compound, space group, system, theory, remark, result
ordered Ag3In0.5Al0.5, R-3, "substitutional Pb on the In site, 1 of 4 replaced", DFT-LDA, doubtful: it includes the strain energy of another functional's geometry, substitutional energy 0.72 eV
Ca4Ir, Pm-3m, -, r2SCAN meta-GGA, -, lattice parameter along the a axis 5.594 angstrom
C3HfTaV, P3m1, "neutral vanadium vacancy (site 1 of 2), 48-atom host supercell", HSE06 hybrid DFT, -, DOS within ~0.4 eV of E_F 0.236 states/eV per atom
La2Pd2Sn, -, "thin (100)-oriented layer, film thickness ~12 Å, plane indexed on the ordered lattice", r2SCAN meta-GGA, -, DOS within ~0.2 eV of E_F 0.525 states/eV per atom
ordered LaP0.5As0.5, R-3m, -, DFT (PBEsol), -, atomic volume 27.6 Å³/atom
NiS4V2, C2/m, "(001) surface, 5.2 Å thick film", DFT (PBEsol), -, workfunction 5.25 eV
Ni12P5, P-1, -, mBEEF, -, DOS within ~0.4 eV of E_F 0.535 states/eV per atom
P2Ru4Y, P4_2/mnm, "substitutional Cu on the Ru site, 1 of 16 replaced", HSE06 hybrid DFT, -, substitutional energy 0.64 eV
PbSSe2Sn2, I4/mmm, "(110) surface, 14.8 Å thick film", sX-LDA, -, computed band gap E_g 0.24 eV
Ba2Cd2O16S3Se, P1, -, DFT (PBEsol), -, formation energy from the elements -1.77 eV per atom
GaNi4Ta, C2/m, -, r2SCAN+rVV10, -, DOS within ~0.2 eV of E_F 0.505 states/eV per atom
T-NbO4Y, -, -, HSE06 hybrid DFT, -, formation energy from the elements -3.37 eV per atom
RuRh3, P4/mmm, "(110) surface, 7.5 Å film", SevenNet-0 (machine-learned potential), -, specific surface energy 2.05 J/m^2
Ag3Au2Y3, P31m, "neutral Y vacancy, 24-atom cell, μ_i = μ_i(pure element)", HSE06 hybrid DFT, doubtful: it includes the strain energy of another functional's geometry, defect formation enthalpy ΔH_f 2.88 eV
As2Na2Th, P-3m1, "(10-11) surface, 10.3 Å thick film", HSE06 hybrid DFT, -, ionization potential (IP) 4.77 eV
W2SeTe3, -, "neutral Te-on-Se antisite in a sheet, 36-atom cell", N12, doubtful, workfunction 4.01 eV
Co2Cu2Ag3Al, P4mm, -, DFT-LDA, doubtful: it includes the strain energy of another functional's geometry, formation energy from the elements 0.15 eV per atom
ScCo2, P63/mmc, "(10-10) surface, 4.1 Å film", r2SCAN meta-GGA, -, total magnetic moment per atom 0.96 μ_B/atom
Al2AsBi, I-42d, "(110) surface, 10.6 Å thick film", PET-OMAD-S (machine-learned potential), -, specific surface energy 0.56 J/m^2
FeO5Ti2, Cmcm, "(001) surface, 5.0 Å thick film", PBEsol+SOC, doubtful: it includes the strain energy of another functional's geometry, specific surface energy 1.30 J/m^2
Rb2AgTaS4, Fddd, -, HSEsol, -, computed band gap E_g 3.47 eV
Cr8N, P42/mnm, "(100) surface, 12.4 Å film", DFT-LDA, -, DOS within ~0.2 eV of E_F 1.029 states/eV per atom
AuCsS, Cmcm, "substitutional P on the S site, 1 of 8 replaced", TASK, -, net magnetic moment of the simulation cell (spin only) 0.999 μB; largest local magnetic moment (spin contribution) 0.320 μB
SiTa2, I4/mcm, "substitutional Mn on the Si site, 1 of 8 replaced", r2SCAN meta-GGA, -, DOS within ~0.4 eV of E_F 0.568 states/eV per atom
CrMn2Pt, P4/mmm, -, PBEsol+DMFT, -, max. long-lived d moment (PM state) 3.925 μB; max. d-shell μ_inst 4.088 μB
AsGaMg, C2, -, HSE12, -, computed band gap E_g 0.62 eV
B2 PdAl, Pm-3m, "Pb substituting for Al, 1 in 16", DFT-LDA, -, DOS within ~0.4 eV of E_F 0.343 states/eV per atom
Bi2Ge2Se5, Cm, "(010) surface, 11.5 Å thick film", HSE06 hybrid DFT, -, EA 3.60 eV
MnO5Se2, C2/c, "(001) surface, 12.7 Å thick film", DFT (PBEsol), -, total magnetic moment per atom 0.62 μ_B/atom
AlAu4Mg2Sr, R-3m, "(10-10) surface, 5.2 Å thick film", DFT (PBEsol), -, DOS within ~0.2 eV of E_F 0.439 states/eV per atom
Al6CoCu2Ni3, Amm2, "neutral Al-on-Ni antisite defect (site 1 of 3), 24-atom cell, μ_i = μ_i(pure element)", r2SCAN meta-GGA, -, defect formation enthalpy ΔH_f 1.67 eV
Nb6Ru7Ta, C2/m, -, HSE06 hybrid DFT, -, computed band gap E_g 0.00 eV